{"compound": "Rb2Fe2I7", "space_group": "Cm", "method": "r²SCAN+U+rVV10", "volume [Å³/atom]": 45.5}
{"compound": "BaPt3GaSi", "space_group": "Cmcm", "method": "r²SCAN", "volume [Å³/atom]": 22.1}
{"compound": "YbIn2Se4", "space_group": "Cccm", "method": "r²SCAN+rVV10", "volume [Å³/atom]": 26.7}
{"compound": "Ca4Mg3Ir2", "space_group": "C2/m", "method": "r²SCAN", "volume [Å³/atom]": 26.3}